r2SCAN+DMFT at 600 K with a fixed double counting, paramagnetic run on ZrNb3Mn8 (Cm), double counting: fixed, bands: r2scan, kelvin: 600 finished: paramagnet's gap by DMFT = 0.0 eV, paramagnet's largest lasting local moment along one axis by DMFT = 1.13 μB, largest instantaneous local moment along one axis by DMFT = 2.36 μB
r2SCAN+DMFT at 600 K with a fixed double counting, paramagnetic run on NiPt (R-3m), double counting: fixed, bands: r2scan, kelvin: 600 finished: paramagnet's gap by DMFT = 0.0 eV, paramagnet's largest lasting local moment along one axis by DMFT = 0.41 μB, largest instantaneous local moment along one axis by DMFT = 1.03 μB [observed: Pt0.5Ni0.5 (alloy, disordered fcc, Fm-3m): band gap = 0 eV (a metal, no gap)]
PBEsol+DMFT at 600 K with U = 7.3 eV, J = 0.94 eV and a fixed double counting, paramagnetic run on CoPd5Pb2Bi2Se4 (C2), u: 7.3, j: 0.94, double counting: fixed, bands: pbesol, kelvin: 600 finished: paramagnet's gap by DMFT = 0.0 eV, mass enhancement by DMFT = 1.90, electronic heat capacity coefficient γ by DMFT, per formula unit = 20.3 mJ/(mol K²), paramagnet's largest lasting local moment along one axis by DMFT = 0.92 μB, largest instantaneous local moment along one axis by DMFT = 1.57 μB
PBEsol+DMFT at 600 K with J = 0.2 eV, paramagnetic run on Mg4Ti3VN8 (P63/mmc), j: 0.2, double counting: following, bands: pbesol, kelvin: 600 finished: paramagnet's gap by DMFT = 0.0 eV, mass enhancement by DMFT = 1.39, electronic heat capacity coefficient γ by DMFT, per formula unit = 12.8 mJ/(mol K²), paramagnet's largest lasting local moment along one axis by DMFT = 0.33 μB, largest instantaneous local moment along one axis by DMFT = 1.58 μB
r2SCAN+DMFT at 600 K with a fixed double counting, paramagnetic run on Nb4VTe4 (Cm), double counting: fixed, bands: r2scan, kelvin: 600 finished: paramagnet's gap by DMFT = 0.0 eV, paramagnet's largest lasting local moment along one axis by DMFT = 1.11 μB, largest instantaneous local moment along one axis by DMFT = 2.08 μB
r2SCAN+DMFT at 600 K with a fixed double counting, paramagnetic run on Ti3Mo (Immm), double counting: fixed, bands: r2scan, kelvin: 600 finished: paramagnet's gap by DMFT = 0.0 eV, mass enhancement by DMFT = 1.14, paramagnet's largest lasting local moment along one axis by DMFT = 0.13 μB, largest instantaneous local moment along one axis by DMFT = 1.69 μB
r2SCAN+DMFT at 600 K with a fixed double counting, paramagnetic run on Ti3H2Se3 (P-62m), double counting: fixed, bands: r2scan, kelvin: 600 finished: paramagnet's gap by DMFT = 0.0 eV, mass enhancement by DMFT = 1.31, electronic heat capacity coefficient γ by DMFT, per formula unit = 20.1 mJ/(mol K²), paramagnet's largest lasting local moment along one axis by DMFT = 0.23 μB, largest instantaneous local moment along one axis by DMFT = 1.58 μB
PBEsol+DMFT at 600 K with a fixed double counting, paramagnetic run on Hf3Ti2Co2Pd13 (P4/mmm), double counting: fixed, bands: pbesol, kelvin: 600 finished: paramagnet's gap by DMFT = 0.0 eV, mass enhancement by DMFT = 2.01, electronic heat capacity coefficient γ by DMFT, per formula unit = 47.8 mJ/(mol K²), paramagnet's largest lasting local moment along one axis by DMFT = 0.68 μB, largest instantaneous local moment along one axis by DMFT = 1.61 μB
r2SCAN+DMFT at 600 K with a fixed double counting, paramagnetic run on Nb6Mn6ZnGaSi4 (C2/m) finished: paramagnet's gap by DMFT = 0.0 eV, largest instantaneous local moment along one axis by DMFT = 2.18 μB, paramagnet's largest lasting local moment along one axis by DMFT = 0.88 μB
PBEsol+DMFT at 600 K with a fixed double counting, paramagnetic run on V2C18SbTe3 (P-3m1), double counting: fixed, bands: pbesol, kelvin: 600 finished: paramagnet's gap by DMFT = 0.0 eV, mass enhancement by DMFT = 1.91, electronic heat capacity coefficient γ by DMFT, per formula unit = 40.4 mJ/(mol K²), paramagnet's largest lasting local moment along one axis by DMFT = 1.32 μB, largest instantaneous local moment along one axis by DMFT = 2.23 μB
r2SCAN+DMFT at 600 K with J = 1.09 eV and a fixed double counting, paramagnetic run on B20 MnSi (P213), j: 1.09, double counting: fixed, bands: r2scan, kelvin: 600 finished: paramagnet's gap by DMFT = 0.0 eV, paramagnet's largest lasting local moment along one axis by DMFT = 1.20 μB, largest instantaneous local moment along one axis by DMFT = 2.29 μB [observed: MnSi (P213): band gap = 0 eV (a metal, no gap)]
r2SCAN+DMFT at 600 K with a fixed double counting, paramagnetic run on D03 Fe3Ga (Fm-3m), double counting: fixed, bands: r2scan, kelvin: 600 finished: paramagnet's gap by DMFT = 0.0 eV, paramagnet's largest lasting local moment along one axis by DMFT = 2.32 μB, largest instantaneous local moment along one axis by DMFT = 2.62 μB
r2SCAN+DMFT at 600 K, paramagnetic run on NaNi4O8 (C2/m), double counting: following, bands: r2scan, kelvin: 600 finished: paramagnet's gap by DMFT = 0.0 eV, mass enhancement by DMFT = 1.40, paramagnet's largest lasting local moment along one axis by DMFT = 0.21 μB, largest instantaneous local moment along one axis by DMFT = 1.20 μB
r2SCAN+DMFT at 600 K with a fixed double counting, paramagnetic run on MoFeC (Fdd2), double counting: fixed, bands: r2scan, kelvin: 600 finished: paramagnet's gap by DMFT = 0.0 eV, paramagnet's largest lasting local moment along one axis by DMFT = 1.12 μB, largest instantaneous local moment along one axis by DMFT = 2.07 μB
PBEsol+DMFT at 600 K with a fixed double counting, paramagnetic run on CoRu3 (P-3m1), double counting: fixed, bands: pbesol, kelvin: 600 finished: paramagnet's gap by DMFT = 0.0 eV, mass enhancement by DMFT = 1.90, electronic heat capacity coefficient γ by DMFT, per formula unit = 28.0 mJ/(mol K²), paramagnet's largest lasting local moment along one axis by DMFT = 0.93 μB, largest instantaneous local moment along one axis by DMFT = 1.68 μB
PBEsol+DMFT at 600 K with a fixed double counting, paramagnetic run on ZrTi3CrMn3Fe4 (R3m), double counting: fixed, bands: pbesol, kelvin: 600 finished: paramagnet's gap by DMFT = 0.0 eV, mass enhancement by DMFT = 1.97, electronic heat capacity coefficient γ by DMFT, per formula unit = 101.2 mJ/(mol K²), paramagnet's largest lasting local moment along one axis by DMFT = 0.94 μB, largest instantaneous local moment along one axis by DMFT = 2.24 μB
r2SCAN+DMFT at 600 K with a fixed double counting, paramagnetic run on Sc3CrC4 (P63/mmc), double counting: fixed, bands: r2scan, kelvin: 600 finished: paramagnet's gap by DMFT = 0.0 eV, mass enhancement by DMFT = 1.41, electronic heat capacity coefficient γ by DMFT, per formula unit = 15.5 mJ/(mol K²), largest instantaneous local moment along one axis by DMFT = 1.94 μB
PBEsol+DMFT at 600 K with a fixed double counting, paramagnetic run on Sc4CoPd3Bi4 (P-43m), double counting: fixed, bands: pbesol, kelvin: 600 finished: paramagnet's gap by DMFT = 0.0 eV, mass enhancement by DMFT = 1.25, electronic heat capacity coefficient γ by DMFT, per formula unit = 21.4 mJ/(mol K²), paramagnet's largest lasting local moment along one axis by DMFT = 0.34 μB, largest instantaneous local moment along one axis by DMFT = 1.38 μB
r2SCAN+DMFT at 600 K with U = 5 eV and a fixed double counting, paramagnetic run on Co3Ni4 (I4/mmm), u: 5.0, double counting: fixed, bands: r2scan, kelvin: 600 finished: paramagnet's gap by DMFT = 0.0 eV, paramagnet's largest lasting local moment along one axis by DMFT = 0.81 μB, largest instantaneous local moment along one axis by DMFT = 1.60 μB
r2SCAN+DMFT at 600 K with a fixed double counting, paramagnetic run on Hf2NiGe (P21/m) finished: paramagnet's gap by DMFT = 0.0 eV, mass enhancement by DMFT = 1.05, electronic heat capacity coefficient γ by DMFT, per formula unit = 6.1 mJ/(mol K²), largest instantaneous local moment along one axis by DMFT = 1.04 μB, paramagnet's largest lasting local moment along one axis by DMFT = 0.05 μB
r2SCAN+DMFT at 600 K with U = 5.2 eV and a fixed double counting, paramagnetic run on ScTi2VRu8Ge3As (P4/mmm), u: 5.2, double counting: fixed, bands: r2scan, kelvin: 600 finished: paramagnet's gap by DMFT = 0.0 eV, paramagnet's largest lasting local moment along one axis by DMFT = 0.98 μB, largest instantaneous local moment along one axis by DMFT = 1.93 μB
r2SCAN+DMFT at 600 K with a fixed double counting, paramagnetic run on Sc10Ti13N27 (C2/m), double counting: fixed, bands: r2scan, kelvin: 600 finished: paramagnet's gap by DMFT = 0.0 eV, mass enhancement by DMFT = 1.09, electronic heat capacity coefficient γ by DMFT, per formula unit = 12.0 mJ/(mol K²), paramagnet's largest lasting local moment along one axis by DMFT = 0.09 μB, largest instantaneous local moment along one axis by DMFT = 1.34 μB
PBEsol+DMFT at 600 K with U = 7 eV and a fixed double counting, paramagnetic run on Fe2CoCu (Fm-3m), u: 7.0, double counting: fixed, bands: pbesol, kelvin: 600 finished: paramagnet's gap by DMFT = 0.0 eV, paramagnet's largest lasting local moment along one axis by DMFT = 2.41 μB, largest instantaneous local moment along one axis by DMFT = 2.67 μB
r2SCAN+DMFT at 600 K with a fixed double counting, paramagnetic run on CoMo3S8 (P3m1), double counting: fixed, bands: r2scan, kelvin: 600 finished: paramagnet's gap by DMFT = 0.0 eV, mass enhancement by DMFT = 1.11, electronic heat capacity coefficient γ by DMFT, per formula unit = 6.3 mJ/(mol K²), paramagnet's largest lasting local moment along one axis by DMFT = 0.08 μB, largest instantaneous local moment along one axis by DMFT = 1.72 μB
r2SCAN+DMFT at 600 K with a fixed double counting, paramagnetic run on Ti5NbC5 (C2/m) finished: paramagnet's gap by DMFT = 0.0 eV, mass enhancement by DMFT = 1.12, electronic heat capacity coefficient γ by DMFT, per formula unit = 9.3 mJ/(mol K²), largest instantaneous local moment along one axis by DMFT = 1.64 μB, paramagnet's largest lasting local moment along one axis by DMFT = 0.10 μB
PBEsol+DMFT at 600 K with a fixed double counting, paramagnetic run on ErVGe (P4/nmm), double counting: fixed, bands: pbesol, kelvin: 600 (remark: 4f levels left out; 4f moments left out) finished: paramagnet's gap by DMFT = 0.0 eV, mass enhancement by DMFT = 1.15, electronic heat capacity coefficient γ by DMFT, per formula unit = 15.3 mJ/(mol K²), paramagnet's largest lasting local moment along one axis by DMFT = 0.35 μB, largest instantaneous local moment along one axis by DMFT = 1.93 μB
PBEsol+DMFT at 600 K, paramagnetic run on Cr2TiNb16VO14 (P4/mmm), double counting: following, bands: pbesol, kelvin: 600 finished: paramagnet's gap by DMFT = 0.0 eV, mass enhancement by DMFT = 1.44, electronic heat capacity coefficient γ by DMFT, per formula unit = 77.8 mJ/(mol K²), lasting local moment by DMFT = 1.13 μB, instantaneous local moment by DMFT = 2.36 μB
PBEsol+DMFT at 600 K with a fixed double counting, paramagnetic run on V3Mn2Fe (Cmmm) finished: paramagnet's gap by DMFT = 0.0 eV, mass enhancement by DMFT = 1.80, electronic heat capacity coefficient γ by DMFT, per formula unit = 29.8 mJ/(mol K²), largest instantaneous local moment along one axis by DMFT = 2.01 μB, paramagnet's largest lasting local moment along one axis by DMFT = 0.88 μB
r2SCAN+DMFT at 600 K with a fixed double counting, paramagnetic run on Y2ThFeC3 (P4/mmm), double counting: fixed, bands: r2scan, kelvin: 600 finished: paramagnet's gap by DMFT = 0.0 eV, paramagnet's largest lasting local moment along one axis by DMFT = 2.03 μB, largest instantaneous local moment along one axis by DMFT = 2.37 μB
r2SCAN+DMFT at 600 K with a fixed double counting, paramagnetic run on Ni2Co2SeS7 (P1) finished: paramagnet's gap by DMFT = 0.0 eV, paramagnet's largest lasting local moment along one axis by DMFT = 0.70 μB
PBEsol+DMFT at 600 K with a fixed double counting, paramagnetic run on CaCo2N2 (P-3m1), double counting: fixed, bands: pbesol, kelvin: 600 finished: paramagnet's gap by DMFT = 0.0 eV, mass enhancement by DMFT = 1.72, electronic heat capacity coefficient γ by DMFT, per formula unit = 19.1 mJ/(mol K²), paramagnet's largest lasting local moment along one axis by DMFT = 0.55 μB, largest instantaneous local moment along one axis by DMFT = 1.69 μB
r2SCAN+DMFT at 600 K with a fixed double counting, paramagnetic run on Li2Ti3Bi2Te2 (P-3m1), double counting: fixed, bands: r2scan, kelvin: 600 finished: paramagnet's gap by DMFT = 0.0 eV, paramagnet's largest lasting local moment along one axis by DMFT = 1.16 μB, largest instantaneous local moment along one axis by DMFT = 1.84 μB